First-principles data

rVV10 run on hafnium zirconium platinum telluride (HfZrPtTe₆) (P3m1, no. 156) finished: elastic stiffness c33 = 41.64 GPa, elastic stiffness c44 = 16.19 GPa, Poisson's ratio ν_H in the Hill approximation = 0.251
MACE-MPA-0 (machine-learned potential) run on BaIrRh intermetallic (Imma, no. 74) finished: bulk modulus K = 112 GPa